DFT results

r²SCAN predicts that monoclinic ScZnCaNaSi4O12 [C2] has a hole effective mass at 2° from the a axis of 3.3 m_e, a m*h,b of 4.2 m_e and a hole effective mass mh* at 2° from the (001) normal of 9.8 m_e.
r²SCAN predicts that tetragonal Sc-Ti-Co compound ScTi3Co4 [P4/mmm] has a Sc 3d partial density of states at the Fermi level per eV per Sc atom of 0.31, a Ti 3d partial density of states at the Fermi level per eV per Ti atom of 0.62 and a Co 3d partial density of states at the Fermi level per eV per Co atom of 0.17.
r²SCAN gives Sr2Sc2Si2O [I4/mmm] a CIE L* of 68, a colour parameter a* of 0.00, a yellowness (b*) of -6 and a C*ab of 6.
r²SCAN gives Mg2Rh4Ga3 [C2/m] a ΔEf of -0.67 eV/atom.
r2SCAN+rVV10 gives trigonal actinium tin chloride Ac2SnCl2 [P-3m1] an electron effective mass m* of 0.40 m_e.
r²SCAN gives orthorhombic magnesium cadmium oxide Mg3CdO4 [Pmn21] an electron mass parallel to the a-axis of 0.34 m_e, an electron effective mass along c of 0.34 m_e and a b-axis electron effective mass of 0.36 m_e.
HSE06 gives hexagonal cesium titanium sulfide Cs6TiS4 [P63mc] a largest absolute integrated magnetization in any Ti atomic sphere of 0.79 Bohr magnetons.
r2SCAN+rVV10 gives K2BaCdBr6 [R3] an electron effective mass m* of 0.51 m_e.
r²SCAN gives monoclinic Sc6Ge2SeS3 [C2/m] a plasma frequency ωp of 3.74 eV, a square root of the mean-square Fermi velocity of 5.90 ×10⁵ m/s, a product of resistivity and mean free path of 21.5 ×10⁻¹⁶ Ω m², a min. plasma freq. of 3.34 eV, a plasma frequency along the direction where it is highest of 3.94 eV and a resistivity × MFP along the best axis of 19.0 ×10⁻¹⁶ Ω m².
r²SCAN predicts that cubic Sc-Hf-Fe-Ir compound ScHfFeIr [F-43m] has a real dielectric function ε1(633 nm) of 8.5 and an absorptive part ε2 of the complex permittivity for 633 nm light of 17.
r²SCAN predicts that orthorhombic Ta-W-Mo compound TaWMo [Fmm2] has an EFG Vzz (Ta) of 7.07 ×10²¹ V/m², an EFG asymmetry parameter η at the Ta site of 0.44, an unsigned quadrupole coupling constant (QCC) of Ta of 542 MHz, a highest nuclear quadrupole resonance frequency of tantalum of 114 MHz, an EFG Vzz (W) of -4.12 ×10²¹ V/m² and an EFG asymmetry parameter η at the W site of 0.09.
r²SCAN gives Ag6OsF12 [R-3] a silver 4d occupation number per atom of 9.8, a band center ε_4d − E_VBM of occupied Ag states of -1.42 eV, an osmium 5d occupation number per atom of 5.1, a band center ε_5d − E_VBM of occupied Os states of -5.38 eV, a fluorine 2p occupation number per atom of 5.6 and a band center ε_2p − E_VBM of occupied F states of -4.69 eV.